First-principles data

formula; symmetry; case; method; remark; result
CaIn2Pt; Cmcm, orthorhombic; r2SCAN-optimized geometry with lattice parameters a < c < b; LAK + Boltzmann transport with a constant mean free path; the same calculation in r2SCAN missed its lab check; "apparent carrier concentration from the magnitude of the mean Hall coefficient at 295 K 22.3 ×10²² cm⁻³; μH/λ at 295 K (mean free path λ in nm) 0.181 cm²/Vs"
the aqueous cleavage of the Si-O bond of Si(CH2NH2)(OH)2-OSiH3 (a cluster model of a low-k film or a silane's monolayer) by OH⁻; -; 3 further explicit waters, etchant at 1 mol/L, associative path; ωB97M-V/SMD//B3LYP-D4; "this method missed its lab check; the change with temperature is unreliable"; "effective activation Gibbs energy at 80 °C (maximum rise above the lowest preceding minimum, reactants included) 61.8 kJ mol⁻¹; log10 of the Eyring rate constant per bond (s⁻¹) at 80 °C and 1 M etchant 3.7"